Computed values

Calculations on CoCu5S8 in R-3m, no. 166 with TPSS (remark: doubtful: it includes the strain energy of another functional's geometry) yield an enthalpy of mixing ΔH_mix from the Fd-3m end members Co3S4 and Cu3S4 of -38.02 meV/atom. Calculations on carrollite (Co2CuS4) with SevenNet-0 (machine-learned potential) yield an enthalpy of mixing ΔH_mix from the Fd-3m end members Co3S4 and Cu3S4 of -110.5 meV/atom.